r²SCAN+rVV10 gives TlSbCl$_{6}$ (space group C2/c) a formation energy of -1.07 eV/atom.

r²SCAN+rVV10 predicts that C$_{14}$H$_{10}$CdN$_{6}$O$_{6}$ (space group C2/c) has a volume of 10.7 Å³/atom.

r2SCAN meta-GGA predicts that Na$_{6}$HF$_{5}$ (space group C2/m) has an electron mass (along a) of 1.2 m_e, an electron mass (along b) of 1.3 m_e and an electron mass (normal to the ab plane) of 14 m_e.

r2SCAN meta-GGA gives CrCo5P (space group P4/mmm) a mean Bader charge (Cr) of 0.78 e, a mean Bader charge (Co) of -0.07 e and a mean Bader charge (P) of -0.45 e.